Simulation summary

According to DFT (r2SCAN), orthorhombic Ga4InPAs4(100) in Imm2 (8.1 Å slab) has an electron affinity of 3.9 eV.
According to HSEsol, tetragonal SnCs2Cl4Br2(100) in I4/mmm (3.8 Å slab) has an electron affinity of 3.6 eV.
At the DFT-PBEsol level, hexagonal Cu2Ca2PAs(11-20) in P-6m2 (4.1 Å slab) shows an electron affinity of 3.0 eV.
According to HISS, half-Heusler CoNbGe(110) (10.0 Å slab) has an electron affinity of 4.0 eV.
According to HISS, the (010) surface of MgPb2SSe2 in Imm2 (5.9 Å film) has an electron affinity of 3.0 eV.
According to DFT (r2SCAN), a (110) film of B4CO4 (about 12 Å thick (on the ordered crystal's own axes), with S for the outermost O) has an electron affinity of 3.9 eV.
According to hybrid DFT (HSE06), the (100) face of monoclinic zinc vanadium oxide (Zn2VO4) in C2/m (15.2 Å slab) (remark: doubtful) has an electron affinity of 3.9 eV.
According to TM, a 2D form of monoclinic cadmium manganese bromide (CdMn2Br6) in C2/m (1L nanosheet) has an electron affinity of 4.1 eV.